Q: What does PBEsol give for stannite HgCu<sub>2</sub>GeTe<sub>4</sub>?
A: The single-crystal elastic constant C44 is 29.65 GPa, the ν<sub>VRH</sub> is 0.326, the polycrystalline longitudinal elastic wave velocity v<sub>l</sub> is 3.489 km/s, the isotropic aggregate V<sub>S</sub> is 1.774 km/s and the θ<sub>D</sub> from elastic constants is 194.9 K.

Task: estimate the PBEsol result for Mg5SeTe4 (space group I-4m2) (-3% biaxial strain in the (001) plane) (remark: without LO-TO splitting).
Answer: highest Γ-point phonon frequency 306 cm-1

Q: What does PET-MAD-S 1.6 (machine-learned potential) give for orthorhombic Ga<sub>5</sub>Zr<sub>3</sub> (space group Pmmm, no. 47)?
A: The K<sub>0</sub> is 91 GPa.

Q: What does HSE06 give for rhombohedral Al<sub>5</sub>N<sub>2</sub>P<sub>3</sub> (space group R3m, no. 160) (-0.8% [11-20] uniaxial strain)?
A: The calculated bandgap energy is 0.51 eV.